When Ag₃Cl₇Np (Cm) is calculated with r2SCAN+rVV10, the total magnetic moment per atom is 0.27 μB per atom.